OH-functionalized amorphous SiO₂ at 4.1 OH/nm², etch step (*O)3SiCl + HCl(g) + H2O(g) → (*O)2SiCl2 + *OH + H2O(g) (HCl breaking the Si-O back bond, with H2O as the proton's relay), at the Si that starts bonded to O at 1.60, O at 1.62, O at 1.64 and Cl at 2.04 Å, whose 1.64 Å bond breaks, 1.45 nm² cell
functional: rev-vdW-DF2//r2SCAN+rVV10
remark: r2SCAN+rVV10 missed its lab check on barriers; one patch of a glass that a learned potential made; one site of one small amorphous model; the reference surface relaxed to a lower form; the surface is metastable, as it has a lower form
Ea (from the adsorbed state): 1.03 eV
transition-state energy minus the sum of the isolated reactant energies: -0.01 eV
reverse barrier height measured from the adsorbed product state: 1.65 eV

mono-H-terminated Si(111), one H per top-layer Si, etch step (*Si)3SiH + H2O(g) → (*Si)2SiH(OH) + *SiH (H2O breaking the Si-Si back bond), 1.15 nm² cell
functional: ωB97M-V//r2SCAN+rVV10
remark: r2SCAN+rVV10 missed its lab check on barriers
Ea from the adsorbed state: 1.92 eV
relative energy of the transition state, with the separated reactants as zero: 1.81 eV
activation energy of the reverse reaction: 1.76 eV
overall activation barrier (maximum energy increase from any state to a subsequent one): 1.92 eV

Si0.5Ge0.5(100)-(2×1), with one H on each dimer atom, etch step (*Si)2Ge(OH)2 + H2O(g) + H2O(g) → (*Si)Ge(OH)3 + *SiH + H2O(g) (H2O breaking the Ge-Si back bond, with a second H2O as the proton's relay; once the site has reacted with 1 H2O), at the Ge that starts bonded to O at 1.79, O at 1.81, Si at 2.40 and Si at 2.41 Å, whose 2.40 Å bond breaks, 1.22 nm² cell
functional: rev-vdW-DF2//r2SCAN+rVV10
remark: r2SCAN+rVV10 missed its lab check on barriers; one random arrangement of the alloy
Ea (from the adsorbed state): 2.26 eV
transition-state energy minus the sum of the isolated reactant energies: 1.20 eV
reverse barrier height measured from the adsorbed product state: 1.51 eV

hydroxylated beta-Ga₂O₃ (010) surface with 5.8 terminal and 5.8 bridging OH groups per square nanometre, reaction O-H* + InMe2(dmp) → O-InMe(dmp)* + CH4 (first ligand exchange; dmp = 3-dimethylaminopropyl), 1.37 nm² cell
functional: ωB97M-V//r2SCAN+rVV10
remark: r2SCAN+rVV10 missed its lab check on barriers; a higher saddle may lie on the way; a lower path may exist
Ea from the adsorbed state: 0.93 eV
ΔE‡ measured from the infinitely separated reactants: -0.06 eV
ΔE‡_overall, largest rise from any state to a subsequent one, desorption step included: 0.93 eV

bare C54 TiSi₂(001) surface, reaction SiMe3(NMe2) → SiMe3* + NMe2* (with further changes of bonds; SiMe3(NMe2) = (dimethylamino)trimethylsilane), 1.57 nm² cell
functional: optB88-vdW//r2SCAN+rVV10
remark: r2SCAN+rVV10 missed its lab check on barriers; includes a rearrangement of the surface; the slab has a lower form
activation barrier relative to the adsorbed state: 1.09 eV

amorphous Si₃N₄ film surface with NH₂ and NH site densities of 4.3 and 4.3 nm⁻², respectively, reaction N-H* + AlMe2(OiPr) → N-AlMe(OiPr)* + CH4 (AlMe2(OiPr) = isopropoxodimethylaluminium), 1.16 nm² cell
functional: ωB97M-V//r2SCAN+rVV10
remark: r2SCAN+rVV10 missed its lab check on barriers; its edge-sharing tetrahedra may be unusually reactive; one patch of a glass that a learned potential made; the slab has a lower form
activation barrier relative to the adsorbed state: 1.47 eV
transition-state level, with the zero of energy at the separated reactants: -0.53 eV

native copper oxide modeled as Cu₂O(100) with 5.6 bridging OH nm⁻², reaction Ru(chd)(CO)3 → C9H7O3Ru* + H* (by C-H scission; Ru(chd)(CO)3 = tricarbonyl(1,3-cyclohexadiene)ruthenium), 1.43 nm² cell
functional: rev-vdW-DF2//r2SCAN+rVV10
remark: r2SCAN+rVV10 missed its lab check on barriers; a lower path may exist
activation barrier relative to the adsorbed state: 1.90 eV
transition-state level, with the zero of energy at the separated reactants: 1.31 eV

hydrogenated amorphous silicon nitride (SiN:H) with 20% H (modelled as Si44N62H26), reaction Si-H + H2S → Si-SH + H2 of one molecule with one Si-H bond, mean over 3 typical bonds
functional: r2SCAN on r2SCAN+rVV10 geometries
remark: barely checked against measurements; the glass is a bond-switching model; probably about 0.2 eV too low, to judge by coupled cluster on molecules; at some sites it includes the molecule's move from another atom, where it may react more easily
transition-state energy above the molecule's lowest state beside the bond: 1.36 eV

amorphous Si2N2O with 1.7 NH2, 3.4 OH and 3.4 NH per nm², etch step (*NH)2(*O)Si(OH) + HF(g) → (*NH)(*O)SiF(OH) + *NH2 (HF breaking the Si-N back bond), at the Si that starts bonded to O at 1.62, O at 1.66, N at 1.70 and N at 1.73 Å, whose 1.73 Å bond breaks, 1.18 nm² cell
functional: rev-vdW-DF2//r2SCAN+rVV10
remark: r2SCAN+rVV10 missed its lab check on barriers; a higher saddle may lie on the way; its edge-sharing tetrahedra may be unusually reactive; one patch of a glass that a learned potential made; one site of one small amorphous model; the surface is metastable, as it has a lower form
Ea (from the adsorbed state): 0.96 eV
transition-state energy minus the sum of the isolated reactant energies: 0.14 eV
reverse barrier height: 1.02 eV

amorphous HfO₂ surface with 6.7 OH groups per nm² on which MoF₆ has dissociated into adsorbed MoF₅ and F (one O atom moves from the surface to Mo as the product relaxes), reaction MoOF5* + H2 → MoHF5(OH)*, 1.19 nm² cell
functional: HSE06-D3(BJ)//r2SCAN+rVV10
remark: not checked against measurements; one patch of a glass that a learned potential made; the precursor's own reaction is doubtful
activation barrier relative to the adsorbed state: 2.18 eV
transition-state level, with the zero of energy at the separated reactants: 2.12 eV
E(adsorbed products) − E(separated reactants): 0.98 eV

a-Al₂O₃ with an OH site density of 7.2 sites/nm², reaction OctSH → C8H17S* + H* (by S-H scission; OctSH = 1-octanethiol), 2.22 nm² cell
functional: ωB97M-V//r2SCAN+rVV10
remark: r2SCAN+rVV10 missed its lab check on barriers; one patch of a glass that a learned potential made; the slab has a lower form
activation barrier relative to the adsorbed state: 0.84 eV
transition-state level, with the zero of energy at the separated reactants: -0.54 eV

non-crystalline SiCN hydrogenated to 39 at.% H (cell formula Si₃₆N₂₂C₂₈H₅₄), reaction Si-C + H2 → Si-H + H-C of one molecule with one Si-C bond, at the bond with the lowest transition state found
functional: rev-vdW-DF2 on r2SCAN+rVV10 geometries
remark: barely checked against measurements; the glass is a bond-switching model; probably about 0.2 eV too low, to judge by coupled cluster on molecules
transition-state energy above the molecule's lowest state beside the bond: 1.95 eV

Co(0001) (clean surface), reaction C6H17N2Si* + H2O → SiMe2(NMe2)2 + OH* at a full inhibitor layer of bis(dimethylamino)dimethylsilane (bound by SiMe2(NMe2)2 → SiC6H17N2* + ½ H2; 0.7 per nm²), 1.47 nm² cell
functional: optB88-vdW//r2SCAN+rVV10
remark: r2SCAN+rVV10 missed its lab check on layers' densities and losses
activation barrier relative to the adsorbed state: 1.03 eV
transition-state level, with the zero of energy at the separated reactants: 0.61 eV
E(adsorbed products) − E(separated reactants): -0.94 eV
overall energy change of reaction from isolated reactants to isolated products: 0.29 eV
desorption energy of the gaseous by-product: 1.23 eV

hydroxylated monoclinic ZrO2(-111), with 4.5 bridging OH per nm², reaction O-H* + InMe3 → O-InMe2* + CH4 (first ligand exchange), 1.33 nm² cell
functional: RPBE//r2SCAN+rVV10
remark: r2SCAN+rVV10 missed its lab check on barriers
activation energy Ea measured from the adsorbed state: 0.47 eV
energy of the activated complex with the isolated reactants taken as zero: 0.57 eV
Ea,rev (from adsorbed products): 1.74 eV
effective activation barrier E_eff (maximum height of any state above any preceding state, desorption included): 0.57 eV

Cu(111) (clean surface), reaction MoCl5 → MoCl4* + Cl* at a full inhibitor layer of pyridine (bound by pyridine → C5H4N* + ½ H2; 4.7 per nm²), 1.48 nm² cell
functional: rev-vdW-DF2//r2SCAN+rVV10
remark: not checked against measurements; from a constrained structure, not a true saddle; the adsorbed precursor is ionized, so this holds only at about one per cell; the inhibitors move aside, over an unknown barrier; the top may be a constrained point on the way into the layer
activation barrier relative to the adsorbed state: 1.57 eV

AlN(101̄0) with adsorbed NH₂ (one per top Al) and H (one per top N), reaction N-AlMe2* + NH3 + NH3 → N-AlMe(NH2)* + CH4 + NH3 (co-reactant's ligand exchange; following N-H* + AlMe3 → N-AlMe2* + CH4; the grafted Al is bonded to one N and one NH2 of the surface), 0.93 nm² cell
functional: HSE06-D3(BJ)//r2SCAN+rVV10
remark: r2SCAN+rVV10 missed its lab check on barriers; a higher saddle may lie on the way
Ea from the adsorbed state: 2.16 eV
ΔE‡ measured from the infinitely separated reactants: 1.36 eV
activation energy of the reverse reaction starting from the adsorbed products: 2.62 eV

otherwise H-covered 4H-SiC(0001) with bilayer steps, reaction F* + H* → HF(g) (recombinative desorption) at an atom of a step's edge and a top atom bonded to it (C-F and Si-H), 2.62 nm² cell
functional: RPBE//r2SCAN+rVV10
remark: r2SCAN+rVV10 missed its lab check on barriers
activation barrier: 2.98 eV
activation energy of the reverse reaction starting from the adsorbed products: 2.40 eV

O-terminated TiN(111) with 1 ML O on the sites of the next N layer and H on 1/3 of the O atoms, reaction O-H* + HfCpCl3 → O-HfCl3* + CpH (HfCpCl3 = trichloro(cyclopentadienyl)hafnium), 0.93 nm² cell
functional: optB88-vdW//r2SCAN+rVV10
remark: r2SCAN+rVV10 missed its lab check on barriers
activation barrier relative to the adsorbed state: 0.96 eV
transition-state level, with the zero of energy at the separated reactants: -0.06 eV

Ge(100)-(2×1):H with one H per dimer atom, etch step (*Ge)GeF3 + HCl(g) → *GeH + GeClF3(g) (HCl breaking the last Ge-Ge back bond; once the site has reacted with 2 HF), 1.28 nm² cell
functional: r2SCAN+rVV10
remark: this method missed its lab check on barriers; other bonds change too
Ea (from the adsorbed state): 1.66 eV
transition-state energy minus the sum of the isolated reactant energies: 1.36 eV